When a substitutional Mg impurity at the Hf site neighboring a substitutional Ga impurity at the Hf site in ordered Hf<sub>0.5</sub>Zr<sub>0.5</sub>O<sub>2</sub> (space group Pc, monoclinic) (ordered alloy) is calculated with PBE0 (remark: the host may rearrange around Ga_Hf–Mg_Hf(-1); the host may rearrange around Mg_Hf(0)), the binding energy (positive if they attract) (Ga_Hf(-1) + Mg_Hf(0) → Ga_Hf–Mg_Hf(-1)) is 0.67 eV.
We ran HSE06 hybrid DFT on a substitutional Sc impurity at the Ga site neighboring a substitutional In impurity at the Ga site in wurtzite gallium mononitride (space group P6<sub>3</sub>mc, hexagonal) and found that its binding energy (positive if they attract) (In_Ga(0) + Sc_Ga(0) → In_Ga–Sc_Ga(0)) is 0.00 eV.
When interstitial O neighboring a substitutional C impurity at the Al site in alpha-aluminum(III) oxide (space group R-3c, rhombohedral) is calculated with HSE06 hybrid DFT (remark: the host may rearrange around C_Al–O_i(+3); the host may rearrange around O_i(+2)), the binding energy (positive if they attract) (Fermi level at the valence band's top) is 0.95 eV.
When a substitutional Lu impurity at the Hf site neighboring a substitutional C impurity at the O site in monoclinic hafnium(IV) oxide (space group P2<sub>1</sub>/c, monoclinic) is calculated with PBE0, the binding energy (positive if they attract) (C_O(+4) + Lu_Hf(-1) → C_O–Lu_Hf(+3)) is 1.09 eV, the binding energy (positive if they attract) (C_O(+3) + Lu_Hf(-1) → C_O–Lu_Hf(+2)) is 1.08 eV, the binding energy (positive if they attract) (C_O(+1) + Lu_Hf(-1) → C_O–Lu_Hf(0)) is 0.53 eV and the binding energy (positive if they attract) (C_O(-2) + Lu_Hf(-1) → C_O–Lu_Hf(-3)) is -0.88 eV.
We ran HSE06 hybrid DFT on a Si monovacancy neighboring a substitutional Al impurity at the Si site in 3C-carborundum (remark: Al_Si–v_Si(0) can rearrange into a lower defect; Al_Si–v_Si can rearrange into a lower defect; Al_Si(0) may not be converged; v_Si can rearrange into a lower defect) and found that its binding energy (positive if they attract) (between neutral defects) is 0.34 eV.
We ran HSE06 hybrid DFT on a Zr monovacancy neighboring a substitutional Cl impurity at the O site in monoclinic zirconium(IV) oxide (space group P2<sub>1</sub>/c, monoclinic) (remark: Cl_O–v_Zr can rearrange into a lower defect; v_Zr can rearrange into a lower defect) and found that its binding energy (positive if they attract) (Cl_O(+1) + v_Zr(-4) → Cl_O–v_Zr(-3)) is 3.13 eV.
We ran PBE0 on a Si monovacancy neighboring a substitutional S impurity at the O site in quartz (silicon(IV) oxide) (space group P3<sub>2</sub>21, trigonal) and found that its binding energy (positive if they attract) (S_O(0) + v_Si(0) → S_O–v_Si(0)) is 6.76 eV.
We ran HSE06 hybrid DFT on a substitutional Ti impurity at the Ga site neighboring a substitutional Li impurity at the Ga site in β-gallium sesquioxide and found that its binding energy (positive if they attract) (Li_Ga(+1) + Ti_Ga(+1) → Li_Ga–Ti_Ga(+2)) is 0.00 eV, its binding energy (positive if they attract) (Li_Ga(0) + Ti_Ga(+1) → Li_Ga–Ti_Ga(+1)) is 0.52 eV, its binding energy (positive if they attract) (Li_Ga(-1) + Ti_Ga(+1) → Li_Ga–Ti_Ga(0)) is 0.86 eV and its binding energy (positive if they attract) (Li_Ga(-2) + Ti_Ga(+1) → Li_Ga–Ti_Ga(-1)) is 1.29 eV.